Hf3Zr2O4N (space group R3m) was studied in SevenNet-l3i5 (machine-learned potential) (remark: without LO-TO splitting), where its maximum zone-center phonon frequency (no LO-TO splitting) equals 746 1/cm.

Within LDA, SbSCl (space group #62) is found to have a hole conductivity effective mass (directional harmonic mean) of 0.695 mₑ.

In the lab, unstrained CdS (P63mc) shows a band gap of 2.4 eV (295 K). wurtzite CdS (+3% (0001) biaxial strain, out-of-plane dimension fixed) was studied in r2SCAN, where its calculated smallest direct gap equals 1.246 eV.

Al₃PAs₂ (space group #119) was studied in GFN1-xTB (tight binding), where its lowest zone-center optical phonon frequency (negative if imaginary) equals 62.26 1/cm.